Computed values

Calculations on the band of the bend of OH bonded to Si (mixed with the Si-O stretch of OH bonded to Si; one mode per cell) at the reacting site before the step O-HfBr3* + H2S → O-HfBr2(SH)* + HBr (earlier: HfBr4 binds at O-H and loses Br as HBr) on hydroxylated (101) face of α-cristobalite SiO2 with 4.9 OH nm⁻² present as single silanols (computational cell 1.6 nm² in area) with rev-vdW-DF2 (remark: such values missed their lab check in r2SCAN+rVV10) yield a harmonic wavenumber of 885 cm^-1.